Calculated properties

HSE06 hybrid DFT gives an As vacancy near the interface of pseudomorphic Al0.25Ga0.75As on GaAs(001) (2.1 Å into the Al0.25Ga0.75As from interface 1, at a site bonded to 1 Al + 3 Ga) (remark: one site in one model; a metastable level; not converged with the cell's size; this method missed its lab check; includes rebonding) an E_T,vert(-2→-3) − E_V(GaAs) of 1.42 eV, an E_relax after vertical transition (-2 → -3) of 0.35 eV, an E_T,vert(-3→-2) − E_V(GaAs) of 0.78 eV, an E_relax after vertical transition (-3 → -2) of 0.29 eV and a ΔQ = (Σ m_i ΔR_i²)^½ between charge states -2 and -3 of 3.4 amu^½ Å.